Simulation summary

PET-OMat-S (machine-learned potential) predicts that NiLa2 (I4/mcm, #140) has a bulk modulus B0 of 42 GPa. HSE06 gives MgC2 (P42/mnm, #136) (-0.5% (001) biaxial strain) a computed minimum direct energy gap of 4.005 eV. r2SCAN gives InCuPdHf (F-43m, #216) (under biaxial strain of +4.5% in the (110) plane, other dimensions fixed) a density of electronic states g(E) within roughly 0.2 eV on either side of the Fermi level of 0.408 states/eV per atom, an average Fermi velocity of 5.266 10⁵ m/s, a strain energy per atom of 61.34 meV/atom and a mean in-plane stress σ∥ (positive = tensile) of 11.57 GPa. r2SCAN predicts that PdTi5 (Cmmm, #65) has a maximum first-shell bond length around palladium of 2.737 Å. SG4 predicts that LaCuSnS3 (P21/m) has a heat of formation of -1.07 eV per atom. MS-PBEl predicts that Si5C3 (I-42m, #121) (uniaxial strain ∥ [001]: -1.5%) has a computed energy gap of 0.32 eV. r2SCAN gives Os2SrO6 (P-31m, #162) an atomic volume of 14.0 Å3/atom. PBEsol gives AlLiNa2I4 (I4/mmm, #139) (remark: without LO-TO splitting) a highest phonon wavenumber at q = 0 (without LO–TO splitting) of 208 cm^-1. SCAN gives ordered MgSe0.2Te0.8 (I-4m2, #119) (-1% (001) biaxial strain) an atomic volume of 31.7 Å3/atom. PET-OMat-S (machine-learned potential) predicts that Lu2HfIr3Co3In3 (Imm2) (remark: not the ground state) has an atomic volume of 16.9 Å3/atom. PET-OMat-S (machine-learned potential) gives OsLiF6 (R-3, #148) an atomic volume of 13.9 Å3/atom. HSE06 gives Pd5Zn (P-62m) a density of electronic states g(E) within roughly 0.2 eV on either side of the Fermi level of 0.865 states/eV per atom. r²SCAN+SOC predicts that Al6WTaTi4 (C2/m, #12) has an atomic volume of 15.9 Å3/atom. r2SCAN predicts that ordered Sn0.9Si0.1 (R3m, #160) (+2% (0001) biaxial strain) has an out-of-plane strain ε⊥ for the (0001) orientation of -0.924 %. r2SCAN predicts that HfTi5CN5 (P3m1, #156) has a heat of formation of -1.78 eV per atom. r2SCAN predicts that Pt4S3O (I-42m, #121) has a harmonic mean of the directional hole effective masses of 0.389 m0, a polycrystalline shear modulus in the Voigt-Reuss-Hill approximation of 37.01 GPa, a Hill-averaged Young's modulus of 102.8 GPa, a maximum phonon frequency at Γ (simulation cell) of 510.8 cm^-1, an E_mix (ref. PtS and PtO, both P42/mmc) of 16.55 meV/atom and a Poisson's ratio (Hill) of 0.388.